Q: What does r2SCAN give for HfWO5 in P-1?
A: The formation energy per atom is -2.92 eV/atom.